Simulation summary

| compound | system | theory | remark | result |
|---|---|---|---|---|
| In-Ga-O in the amorphous phase (In:Ga at. ratio 1:5) | Ga atom (bonded to 4 O; 3.82 Å from the defect) at an O vacancy (charge 0; the missing O was bonded to 3 Ga; nearest metals Ga at 1.5 Å, Ga at 1.5 Å, Ga at 3.4 Å, Ga at 3.7 Å and Ga at 3.7 Å) | HSE06 on r2SCAN geometries | such values missed their lab check; a learned potential made the glass; includes a lasting rearrangement of the glass | ⁷¹Ga quadrupole coupling constant (C_Q) 23.7 MHz |
| a-InGaZnO (In:Ga:Zn = 1:1:2) | Ga atom (bonded to 4 O; 3.97 Å from the defect) at an O vacancy (charge 0; the missing O was bonded to 1 Ga and 3 Zn; nearest metals Ga at 1.4 Å, Zn at 1.7 Å, Zn at 1.7 Å, Zn at 2.3 Å and Zn at 3.3 Å) | LAK on r2SCAN geometries | such values missed their lab check; a learned potential made the glass; the sign means little, as η is near 1 | ⁷¹Ga quadrupole coupling constant (C_Q) 12.8 MHz |
| a-InGaZnO (In:Ga:Zn = 1:4:1) | Ga atom (with a share of the trapped electrons; neighbours O at 1.88, 1.94 and 1.96 Å; nearest metal Ga at 2.59 Å; 1.41 Å from the defect) at an O vacancy (charge 0; the missing O was bonded to 3 Ga and 1 Zn; nearest metals Ga at 1.4 Å, Ga at 1.8 Å, Ga at 2.4 Å, Zn at 2.5 Å and Ga at 3.7 Å) | HSE06 on r2SCAN geometries | such values missed their lab check; a learned potential made the glass | ⁷¹Ga quadrupole coupling constant (C_Q) 24.7 MHz; EFG tensor asymmetry 0.71 |
| In-Ga-O in the amorphous phase (In:Ga at. ratio 3:1) | Ga atom (bonded to 6 O at 1.93 to 2.16 Å), defect-free, quenched sample 8 | r2SCAN with semicore states | such values missed their lab check; a learned potential made the glass | ⁷¹Ga quadrupole coupling constant (C_Q) 21.2 MHz |
| InGaZnO$_4$ (amorphous) | Ga atom (bonded to 4 O; 3.89 Å from the defect) at an O vacancy with one H 4.1 Å away (charge -1; as H on metal; the missing O was bonded to 2 Ga and 1 Zn; the metals nearest to the vacant site are In at 2.0 Å, In at 2.1 Å, In at 2.4 Å, Ga at 2.8 Å and Ga at 3.5 Å) | r2SCAN meta-GGA | such values missed their lab check; a learned potential made the glass; it may ionize in a larger cell; metals trap two of the electrons, and in HSE06 such forms are almost never as stable as charge +1 | ⁷¹Ga quadrupole coupling constant (C_Q) -25.9 MHz; EFG tensor asymmetry 0.11 |
| amorphous In-Ga oxide (In:Ga = 1:2) | Ga atom (bonded to 4 O; 3.52 Å from the defect) at an O vacancy holding two H (charge +2; as one H on metal and a hydroxyl; the missing O was bonded to 2 Ga; nearest metals Ga at 1.8 Å, Ga at 2.0 Å, Ga at 2.7 Å, In at 3.3 Å and In at 3.5 Å) | LAK on r2SCAN geometries | such values missed their lab check; a learned potential made the glass | ⁷¹Ga quadrupole coupling constant (C_Q) 19.1 MHz |
| Ga-Zn-O in the amorphous phase (Ga:Zn at. ratio 5:1) | Ga atom (bonded to 4 O; 2.93 Å from the defect) at an O vacancy (charge 0; the missing O was bonded to 2 Ga and 1 Zn; nearest metals Ga at 1.3 Å, Zn at 1.8 Å, Ga at 2.4 Å, Ga at 2.9 Å and Zn at 3.5 Å) | LAK on r2SCAN geometries | such values missed their lab check; a learned potential made the glass | ⁷¹Ga quadrupole coupling constant (C_Q) 32.4 MHz |
| a-InGaZnO (In:Ga:Zn = 2:3:1) | Ga atom (bonded to 4 O at 1.80 to 1.91 Å), defect-free, quenched sample 8 | LAK on r2SCAN geometries | such values missed their lab check; a learned potential made the glass; the sign means little, as η is near 1 | ⁷¹Ga quadrupole coupling constant (C_Q) -15.9 MHz |
| Ga-Zn-O in the amorphous phase (Ga:Zn at. ratio 2:1) | Ga atom (bonded to 4 O; 3.39 Å from the defect) at an O vacancy with one H 2.6 Å away (charge -1; as H on metal; the missing O was bonded to 3 Ga; the metals nearest to the vacant site are Ga at 1.4 Å, Ga at 1.6 Å, Ga at 2.2 Å, Ga at 3.4 Å and Zn at 3.4 Å) | HSE06 on r2SCAN geometries | such values missed their lab check; a learned potential made the glass; metals trap two of the electrons | ⁷¹Ga quadrupole coupling constant (C_Q) 20.1 MHz |
| In-Ga-O in the amorphous phase (In:Ga at. ratio 2:1) | Ga atom (bonded to 4 O; 3.84 Å from the defect) at an O vacancy holding one H (charge -1; as H on metal; the missing O was bonded to 1 In and 2 Ga; nearest metals Ga at 1.7 Å, Ga at 1.9 Å, In at 1.9 Å, In at 3.2 Å and In at 3.3 Å) | LAK on r2SCAN geometries | such values missed their lab check; a learned potential made the glass; it may ionize in a larger cell; metals trap two of the electrons, and in HSE06 such forms are almost never as stable as charge +1 | ⁷¹Ga quadrupole coupling constant (C_Q) 30.8 MHz |
| Ga-Zn-O in the amorphous phase (Ga:Zn at. ratio 1:1) | Ga atom (bonded to 4 O; 3.70 Å from the defect) at an O vacancy with one H 2.4 Å away (charge -1; as H on metal; the missing O was bonded to 1 Ga and 2 Zn; the metals nearest to the vacant site are Ga at 1.4 Å, Zn at 1.6 Å, Zn at 1.7 Å, Ga at 3.3 Å and Ga at 3.4 Å) | r2SCAN meta-GGA | such values missed their lab check; a learned potential made the glass; metals trap two of the electrons | ⁷¹Ga quadrupole coupling constant (C_Q) -11.0 MHz; EFG tensor asymmetry 0.66 |
| amorphous In-Ga-Zn oxide (In:Ga:Zn = 1:3:6) | Ga atom (bonded to 5 O; to 4 O without the defect; 3.28 Å from the defect) at an O vacancy (charge 0; the missing O was bonded to 1 Ga and 3 Zn; nearest metals Zn at 1.7 Å, Zn at 1.7 Å, Zn at 1.9 Å, Ga at 2.1 Å and Ga at 3.3 Å) | r2SCAN meta-GGA | such values missed their lab check; a learned potential made the glass | ⁷¹Ga quadrupole coupling constant (C_Q) -27.0 MHz; EFG tensor asymmetry 0.56 |
| Ga$_2$O$_3$ (amorphous) | Ga atom (with a share of the trapped electrons; neighbours O at 1.91, 1.91 and 1.94 Å; nearest metal Ga at 2.45 Å; 1.66 Å from the defect) at an O vacancy holding one H (charge -1; as H on metal; the missing O was bonded to 3 Ga; nearest metals Ga at 1.5 Å, Ga at 1.7 Å, Ga at 2.0 Å, Ga at 3.1 Å and Ga at 3.3 Å) | r2SCAN meta-GGA | such values missed their lab check; a learned potential made the glass; metals trap two of the electrons | ⁷¹Ga quadrupole coupling constant (C_Q) -23.7 MHz; EFG tensor asymmetry 0.50 |
| In-Ga-O in the amorphous phase (In:Ga at. ratio 1:1) | Ga atom (bonded to 4 O; 3.32 Å from the defect) at interstitial H (charge -1; as H on metal; nearest metals In at 1.8 Å, In at 2.1 Å, In at 3.1 Å, Ga at 3.3 Å and Ga at 3.3 Å) | HSE06 on r2SCAN geometries | such values missed their lab check; a learned potential made the glass; usually not the lowest form at this charge; includes a lasting rearrangement of the glass | ⁷¹Ga quadrupole coupling constant (C_Q) -8.8 MHz |
| a-InGaZnO (In:Ga:Zn = 1:2:1) | Ga atom (bonded to 4 O; 3.77 Å from the defect) at an O vacancy holding one H (charge -1; as H on metal; the missing O was bonded to 2 In and 1 Ga; nearest metals Zn at 1.6 Å, Ga at 1.7 Å, In at 2.3 Å, In at 2.5 Å and In at 3.7 Å) | r2SCAN meta-GGA | such values missed their lab check; a learned potential made the glass; metals trap two of the electrons, and in HSE06 such forms are almost never as stable as charge +1 | ⁷¹Ga quadrupole coupling constant (C_Q) -14.1 MHz; EFG tensor asymmetry 0.69 |
| Ga-Zn-O in the amorphous phase (Ga:Zn at. ratio 1:2) | Ga atom (bonded to 4 O; 3.72 Å from the defect) at an O vacancy with one H 2.1 Å away (charge +1; as H on metal; the missing O was bonded to 3 Ga; the metals nearest to the vacant site are Ga at 1.9 Å, Ga at 2.2 Å, Ga at 2.4 Å, Zn at 2.6 Å and Zn at 2.7 Å) | HSE06 on r2SCAN geometries | such values missed their lab check; a learned potential made the glass; the sign means little, as η is near 1 | ⁷¹Ga quadrupole coupling constant (C_Q) -13.3 MHz |
| a-InGaZnO (In:Ga:Zn = 2:1:3) | Ga atom (bonded to 4 O; 3.66 Å from the defect) at an O vacancy with two H 3.6 and 3.9 Å away (charge +2; as one H on metal and a hydroxyl; the missing O was bonded to 1 In and 3 Zn; the metals nearest to the vacant site are Zn at 1.7 Å, Zn at 2.2 Å, Zn at 2.2 Å, In at 2.5 Å and Zn at 3.0 Å) | HSE06 on r2SCAN geometries | such values missed their lab check; a learned potential made the glass; the sign means little, as η is near 1 | ⁷¹Ga quadrupole coupling constant (C_Q) -8.4 MHz |
| amorphous In-Ga-Zn oxide (In:Ga:Zn = 3:2:1) | Ga atom (bonded to 4 O; 3.74 Å from the defect) at an O vacancy (charge 0; the missing O was bonded to 3 In and 1 Zn; nearest metals In at 1.9 Å, Zn at 1.9 Å, In at 2.1 Å, In at 3.2 Å and Zn at 3.5 Å) | LAK on r2SCAN geometries | such values missed their lab check; a learned potential made the glass; it may ionize in a larger cell | ⁷¹Ga quadrupole coupling constant (C_Q) 16.0 MHz |
| amorphous In-Ga-Zn oxide (In:Ga:Zn = 2:1:2) | Ga atom (bonded to 4 O; 3.47 Å from the defect) at interstitial H (charge +1; as a hydroxyl; nearest metals Zn at 2.5 Å, Ga at 2.5 Å, Zn at 2.5 Å, In at 2.7 Å and In at 2.7 Å) | LAK on r2SCAN geometries | such values missed their lab check; a learned potential made the glass; includes a lasting rearrangement of the glass | ⁷¹Ga quadrupole coupling constant (C_Q) 29.4 MHz |
| a-InGaZnO (In:Ga:Zn = 3:1:1) | Ga atom (bonded to 4 O; 3.27 Å from the defect) at interstitial H (charge -1; as H on metal; nearest metals In at 1.9 Å, In at 1.9 Å, Ga at 3.2 Å, Ga at 3.3 Å and Ga at 3.3 Å) | r2SCAN meta-GGA | such values missed their lab check; a learned potential made the glass; usually not the lowest form at this charge; the sign means little, as η is near 1 | ⁷¹Ga quadrupole coupling constant (C_Q) 22.3 MHz; EFG tensor asymmetry 1 |
| a-InGaZnO (In:Ga:Zn = 10:1:1) | Ga atom (bonded to 4 O; 2.84 Å from the defect) at an O vacancy holding one H (charge +1; as H on metal; the missing O was bonded to 2 In and 1 Ga; nearest metals In at 1.8 Å, In at 2.2 Å, Ga at 2.8 Å, In at 3.2 Å and In at 3.6 Å) | HSE06 on r2SCAN geometries | such values missed their lab check; a learned potential made the glass | ⁷¹Ga quadrupole coupling constant (C_Q) 19.9 MHz |
| a-InGaZnO (In:Ga:Zn = 1:1:4) | Ga atom (bonded to 4 O; 3.23 Å from the defect) at interstitial H (charge -1; as a hydroxyl; nearest metals Zn at 2.5 Å, Zn at 2.5 Å, Zn at 2.5 Å, Zn at 2.8 Å and Ga at 3.2 Å) | LAK on r2SCAN geometries | such values missed their lab check; a learned potential made the glass; it may ionize in a larger cell; metals trap two of the electrons, and in HSE06 such forms are almost never as stable as charge +1 | ⁷¹Ga quadrupole coupling constant (C_Q) 6.9 MHz |